Simulation summary

- Ag7Cu [Pmmm]: vdW-DF-cx (remark: doubtful: it includes the strain energy of another functional's geometry) energy per atom referenced to the P4/mmm structure 11.80 meV/atom
- orthorhombic AuSn [Cmmm]: LDA (remark: doubtful: it includes the strain energy of another functional's geometry) energy per atom referenced to the P4/mmm structure 3.55 meV/atom
- L10 CoNi, Cmmm symmetry prior to relaxation: r2SCAN+SOC (remark: doubtful: it includes the strain energy of another functional's geometry) energy per atom referenced to the P4/mmm structure -1.34 meV/atom
- cubic MgY2Ag [Fm-3m]: RPA@r2SCAN energy per atom referenced to the P4/mmm structure 33.70 meV/atom